Computed values

When tetragonal CuBe2AlTe4 (space group I-42m, No. 121) is calculated with HSE06+D3, the volume is 23.7 Å^3/atom.